DFT results

1. an isolated pair of neutral Li and S atoms, lowest electronic state found, relative to the separate atoms: scalar-relativistic CCSD(T) (remark: not checked against measurements) energy relative to the separated atoms at R = 1.3 Å 4.036 eV, energy relative to the separated atoms at R = 1.4 Å 1.745 eV, energy relative to the separated atoms at R = 1.5 Å 0.149 eV, energy relative to the separated atoms at R = 1.6 Å -0.929 eV
2. amorphous In-Ga-O with In:Ga = 2:1, In atom (with a share of the trapped electrons; neighbours O at 2.07, 2.18, 2.27 and 2.62 Å; nearest metal In at 2.78 Å; 2.53 Å from the defect) at interstitial H (charge -1; as a hydroxyl; nearest metals Ga at 2.4 Å, In at 2.5 Å, Ga at 2.6 Å, In at 2.6 Å and In at 2.7 Å): r2SCAN (remark: not checked against measurements; a learned potential made the glass; metals trap two of the electrons, and in HSE06 such forms are almost never as stable as charge +1; without the cell's charged background, about 0.2 eV higher per unit of positive charge; with the core hole its sign may differ) In 1s BE shift (initial state only) vs. mean In BE of the defect-free film 0.20 eV, initial-state chemical shift of the In 1s XPS binding energy from the same atom's defect-free value 0.36 eV